Crystal & Space group & System & Method & Surface energy γ [J m⁻²] \\
\hline
ordered Hg0.5Zn0.5Te & Pmc21 & (110)-oriented surface, outermost layer HgZnTe2, subsurface HgZnTe2 & r2SCAN+rVV10 & 0.29 \\